Computed values

When tetragonal AlAg2La3 (P4/mmm) is calculated with r2SCAN, the 3p-projected electron count per Al site in the occupied bands is 1.9 and the normalized first moment of the occupied Al 3p projected density of states about E_F is -1.48 eV.

We ran r2SCAN on hexagonal Rh6LaGe3Si (P-6m2) and found that its interband ε_2 at 3 eV is 15 and its interband ε_2 at 5 eV is 9.1.

We ran r2SCAN on tetragonal Bi2Pd7Ca (I4/mmm) and found that its real part ε_1 of the complex permittivity for 633 nm light is -2.0 and its imaginary part of the dielectric function at 633 nm is 23.

We ran r2SCAN on ZrWAl6 (P4/mmm) and found that its modulus of rigidity is 99.5 GPa, its elastic modulus is 239 GPa, its negative ratio of transverse to axial strain is 0.20, its crystal density is 5.67 g/cc, its bulk modulus is 132 GPa and its universal anisotropy index (5G_V/G_R + K_V/K_R − 6) is 0.61.

When orthorhombic LaP6N12H4 (Aem2) is calculated with r2SCAN, the net spin moment is 0.04 μB per atom.

When orthorhombic AuAgBa4O (Cmcm) is calculated with HSE06, the calculated VBM–CBM gap is 0.00 eV.

When Ca2Ni4SnGe3 (P-4m2) is calculated with r2SCAN, the average QTAIM charge of Ca is 1.40 e, the average QTAIM charge of Ni is -0.45 e, the average QTAIM charge of Sn is 0.12 e and the average QTAIM charge of Ge is -0.38 e.

When tetragonal NbSiP (I4/mmm) is calculated with r2SCAN, the interband ε_2 at 0.5 eV is 38, the interband ε_2 at 0.75 eV is 32, the interband ε_2 at 1 eV is 28, the interband ε_2 at 1.25 eV is 23, the interband ε_2 at 1.5 eV is 23 and the interband ε_2 at 2 eV is 17.

When monoclinic AlPtScSi (C2/m) is calculated with r2SCAN, the CIELAB lightness L* is 77, the CIELAB a* is 3, the colour coordinate b* is 1 and the C* value in CIELAB color space is 3.

When rhombohedral Au4Mg3 (R-3) is calculated with r2SCAN, the D(E_F) with spin-orbit interaction is 0.27 per eV per atom.

When rhombohedral Nb2HfScC4 (R3m) is calculated with r2SCAN, the CIELAB lightness L* is 72, the CIELAB a* is 1, the colour coordinate b* is 6 and the C* value in CIELAB color space is 6.

When the 155Gd Mössbauer spectrum of TlGd(PO4)2 (I-4m2) is calculated with r2SCAN, the isomer shift δ at the Gd site referred to a source embedded in SmPd3 is 0.58 mm/s, the signed quadrupole coupling constant (QCC) of Gd is -4.30 mm/s, the Gd-site V_zz is -9.76 ×10²¹ V/m² and the asymmetry parameter of the electric field gradient at Gd is 0.00.